{"compound": "rock-salt SnSe", "space_group": "Fm-3m", "expt.": "SnSe (Pnma): formation enthalpy -21.5 kcal/mol (298 K)", "method": "DFT (PBEsol)", "E_form [eV atom⁻¹]": -0.5}
{"compound": "CaBAs", "space_group": "C2/m", "method": "r2SCAN meta-GGA", "E_form [eV atom⁻¹]": 0.2}
{"compound": "WSiC2", "space_group": "P6_3mc, no. 186", "system": "point defect Sb_Si, 1 in 8", "method": "rSCAN", "density of states within about 0.4 eV of the Fermi energy [states/eV per atom]": 0.357}
{"compound": "TiCo2NiSi5", "space_group": "Imm2, no. 44", "system": "point defect W_Ti, 1 in 4", "method": "r2SCAN meta-GGA", "density of states within about 0.4 eV of the Fermi energy [states/eV per atom]": 0.324}